Task: estimate the r2SCAN+rVV10 result for the reaction Hf(NEtMe)4 → HfC12H32N4(H)* (in which the surface's O-H bond parts, with what it took from the surface in brackets; Hf(NEtMe)4 = tetrakis(ethylmethylamido)hafnium) at a full inhibitor layer of butylphosphonic acid (bound by BuPO3H2 + OH* → PC4H10O3* + H2O; 3.3 per nm²) on amorphous HfO2 surface bearing 6.7 OH groups per nm² (1.19 nm² supercell) (remark: an unconfirmed saddle; one patch of a glass that a learned potential made).
Answer: N–H distance between the reacting atoms in the transition state 1.33 angstrom, O–H distance between the reacting atoms in the transition state 1.28 angstrom and Hf–O distance between the reacting atoms in the transition state 4.62 angstrom